Formula & Symmetry & Theory & Result & measured \\
\hline
LiBiAs$_2$O$_7$ & C2 & r2SCAN shifted to the HSE06 gap + spin-orbit coupling & static index of refraction (electronic only) 1.95; high-frequency dielectric constant 3.79; refractive index at 589 nm 2.00; double refraction at long wavelengths 0.050; birefringence at 589 nm 0.056; Abbe no. 23 & - \\
Na$_3$IrH$_6$ & Pnma & r2SCAN shifted to the HSE06 gap & static index of refraction (electronic only) 1.80; high-frequency dielectric constant 3.23; refractive index at 589 nm 1.84; double refraction at long wavelengths 0.019; birefringence at 589 nm 0.023; Abbe no. 29 & - \\
Li$_4$AgBr$_5$ & P3m1 & r2SCAN+rVV10 shifted to the HSE06 gap & static index of refraction (electronic only) 1.73; high-frequency dielectric constant 2.98; refractive index at 589 nm 1.76; double refraction at long wavelengths 0.018; birefringence at 589 nm 0.020; Abbe no. 33 & - \\
Mg$_3$SeS$_2$ & Immm & r2SCAN shifted to the HSE06 gap & static index of refraction (electronic only) 2.30; high-frequency dielectric constant 5.27; refractive index at 589 nm 2.38; double refraction at long wavelengths 0.001; birefringence at 589 nm 0.002; Abbe no. 22 & - \\
melilite-type Sr$_2$ZnGe$_2$O$_7$ & - & r2SCAN shifted to the HSE06 gap & static index of refraction (electronic only) 1.72; high-frequency dielectric constant 2.95; refractive index at 589 nm 1.74; double refraction at long wavelengths 0.039; birefringence at 589 nm 0.040; Abbe no. 48 & - \\
scheelite-type sodium pertechnetate & - & r2SCAN shifted to the HSE06 gap & static index of refraction (electronic only) 2.05; high-frequency dielectric constant 4.22; refractive index at 589 nm 2.13; double refraction at long wavelengths 0.016; birefringence at 589 nm 0.013; Abbe no. 19 & - \\
Cs2HgSBr6 & I4/mmm & r2SCAN+rVV10 shifted to the HSE06 gap & static index of refraction (electronic only) 2.37; high-frequency dielectric constant 5.61; refractive index at 589 nm 2.91; double refraction at long wavelengths 0.164; birefringence at 589 nm 0.247; direct absorption edge (α = 1 μm⁻¹) 2.23 eV & - \\
arsenic pentaselenide (As$_2$Se$_5$) & Fdd2 & r2SCAN+rVV10 shifted to the HSE06 gap & static index of refraction (electronic only) 2.60; high-frequency dielectric constant 6.78; refractive index at 589 nm 2.91; double refraction at long wavelengths 0.225; birefringence at 589 nm 0.193; direct absorption edge (α = 1 μm⁻¹) 2.52 eV & As2Se5 (amorphous, glass): refractive index = 2.653 (at 5000 nm) \\
MoNF$_3$ & P$\bar{1}$ & r2SCAN+rVV10 shifted to the HSE06 gap & static index of refraction (electronic only) 1.94; high-frequency dielectric constant 3.76; refractive index at 589 nm 2.00; double refraction at long wavelengths 0.304; birefringence at 589 nm 0.355; Abbe no. 19 & - \\
Ca$_3$Fe$_2$O$_5$Br$_2$ & I4/mmm & r2SCAN+U+rVV10 shifted to the HSE06 gap & static index of refraction (electronic only) 2.02; high-frequency dielectric constant 4.09; refractive index at 589 nm 2.08; double refraction at long wavelengths 0.029; birefringence at 589 nm 0.037; Abbe no. 21 & - \\
SrMnPF & P4/nmm & r2SCAN shifted to the HSE06 gap & static index of refraction (electronic only) 2.59; high-frequency dielectric constant 6.71; refractive index at 589 nm 3.12; double refraction at long wavelengths 0.397; birefringence at 589 nm 0.846; direct absorption edge (α = 1 μm⁻¹) 1.99 eV & - \\
Rb$_2$Ba$_3$Cu$_2$Sb$_2$S$_{10}$ & C2/m & r2SCAN+rVV10 shifted to the HSE06 gap & static index of refraction (electronic only) 2.38; high-frequency dielectric constant 5.66; refractive index at 589 nm 2.57; double refraction at long wavelengths 0.263; birefringence at 589 nm 0.322; direct absorption edge (α = 1 μm⁻¹) 2.39 eV & - \\
NaPtAlO4 & Imma & r2SCAN shifted to the HSE06 gap & static index of refraction (electronic only) 2.09; high-frequency dielectric constant 4.35; refractive index at 589 nm 2.15; double refraction at long wavelengths 0.275; birefringence at 589 nm 0.313; Abbe no. 22 & - \\
C$_5$H$_6$N$_3$Br & P$\bar{1}$ & r2SCAN+rVV10 shifted to the HSE06 gap & static index of refraction (electronic only) 1.78; high-frequency dielectric constant 3.17; refractive index at 589 nm 1.83; double refraction at long wavelengths 0.485; birefringence at 589 nm 0.540; Abbe no. 21 & - \\
V$_2$(OH)$_2$BrCl & P3m1 & r2SCAN+U+rVV10 shifted to the HSE06 gap & static index of refraction (electronic only) 1.89; high-frequency dielectric constant 3.58; refractive index at 589 nm 1.93; double refraction at long wavelengths 0.005; birefringence at 589 nm 0.004; Abbe no. 34 & - \\
K4La3CeS8 & R-3m & r2SCAN+rVV10 shifted to the HSE06 gap & static index of refraction (electronic only) 1.99; high-frequency dielectric constant 3.95; refractive index at 589 nm 2.04; double refraction at long wavelengths 0.095; birefringence at 589 nm 0.107; Abbe no. 27 & - \\
K$_2$HfBr$_2$Cl$_4$ & C2/m & r2SCAN+rVV10 shifted to the HSE06 gap & static index of refraction (electronic only) 1.79; high-frequency dielectric constant 3.21; refractive index at 589 nm 1.83; double refraction at long wavelengths 0.043; birefringence at 589 nm 0.051; Abbe no. 29 & - \\
SrPaO$_2$N & I4/mcm & r2SCAN shifted to the HSE06 gap & static index of refraction (electronic only) 2.15; high-frequency dielectric constant 4.63; refractive index at 589 nm 2.21; double refraction at long wavelengths 0.307; birefringence at 589 nm 0.340; Abbe no. 29 & - \\
C$_{12}$H$_8$Cl$_2$N$_2$Pb & C2/c & r2SCAN+rVV10 shifted to the HSE06 gap & static index of refraction (electronic only) 1.93; high-frequency dielectric constant 3.73; refractive index at 589 nm 2.02; double refraction at long wavelengths 0.457; birefringence at 589 nm 0.547; Abbe no. 14 & - \\
LiSmS2 & R-3m & r2SCAN shifted to the HSE06 gap & static index of refraction (electronic only) 2.34; high-frequency dielectric constant 5.48; refractive index at 589 nm 2.47; double refraction at long wavelengths 0.099; birefringence at 589 nm 0.118; Abbe no. 14 & - \\
Bi$_3$SeBr$_7$ & P3m1 & r2SCAN+rVV10 shifted to the HSE06 gap & static index of refraction (electronic only) 2.44; high-frequency dielectric constant 5.96; refractive index at 589 nm 2.63; double refraction at long wavelengths 0.086; birefringence at 589 nm 0.114; Abbe no. 9.6 & - \\
Rb$_3$RuO$_3$ & Cmcm & r2SCAN shifted to the HSE06 gap & static index of refraction (electronic only) 1.84; high-frequency dielectric constant 3.39; refractive index at 589 nm 1.92; double refraction at long wavelengths 0.088; birefringence at 589 nm 0.124; direct absorption edge (α = 1 μm⁻¹) 2.51 eV & - \\
Na$_4$MgTeO$_6$ & C2 & r2SCAN shifted to the HSE06 gap & static index of refraction (electronic only) 1.69; high-frequency dielectric constant 2.87; refractive index at 589 nm 1.72; double refraction at long wavelengths 0.018; birefringence at 589 nm 0.019; Abbe no. 42 & - \\
CsMoBr6 & C2/c & r2SCAN+U+rVV10 shifted to the HSE06 gap & static index of refraction (electronic only) 2.74; high-frequency dielectric constant 7.50; refractive index at 589 nm 1.61; double refraction at long wavelengths 0.392; birefringence at 589 nm 0.897; direct absorption edge (α = 1 μm⁻¹) 1.05 eV & - \\